According to DFT (PBEsol), CoMn<sub>3</sub>Ni<sub>4</sub> (P4/mmm, no. 123) (+0.8% uniaxial strain along [110]) (remark: not the ground state) has a lattice constant a of 2.430 Å, a lattice constant c of 14.26 Å, a density of 9.048 g/cm³, a mean distance to the nearest neighbour of 2.430 Å, a shortest distance from Mn to its first shell of neighbours of 2.430 Å and a longest distance from Mn to its first shell of neighbours of 2.487 Å.
According to HSE06 hybrid DFT, Rh3Co2 (I4/mmm) has a density of states within about 0.4 eV of the Fermi level of 0.534 states/eV per atom, a spin polarisation near the Fermi level of -52.98 % and a largest spin moment on one atom of 2.341 μB.
At the r2SCAN meta-GGA level, ZnSnPAs (R3m, no. 160) shows a volume of 24 Å³ per atom.
According to HSE06 hybrid DFT, NbIrZn (Cmcm, no. 63) has a formation energy of -0.5 eV per atom.
According to r2SCAN meta-GGA, Ca<sub>2</sub>PdPtH<sub>8</sub> (C2/m, no. 12) has a volume of 11 Å³ per atom.
At the r2SCAN meta-GGA level, InScGaB<sub>2</sub>N<sub>5</sub> (Cm, no. 8) shows a mean distance from the B site to its 4 nearest neighbours of 1.656 Å.
According to PBEsol+SOC, NiGaO<sub>3</sub> (P6<sub>3</sub>/mmc, no. 194) has a density of states within about 0.2 eV of the Fermi level of 0.257 states/eV per atom, a largest spin moment on one atom of 0.743 μB and a largest orbital moment on one atom, in size of 0.071 μB.
According to HSE06 hybrid DFT, B<sub>5</sub>N<sub>2</sub>P<sub>2</sub>As (I-4m2, no. 119) has a calculated band gap of 1.0 eV.